Simulation summary

Formula, Symmetry, Functional, Calculated direct band gap [eV]
CaAg2GeSSe3, P1, HSE06, 0.721